First-principles data

According to r2SCAN meta-GGA, a neutral vacancy on the Au sublattice (VAu) (10-fold site) in orthorhombic Au2Al (space group Cmc21, No. 36) (36-atom cell) has a mean outward shift of the defect site's first shell of neighbours of -0.058 Å and a largest shift of a host atom of 0.265 Å.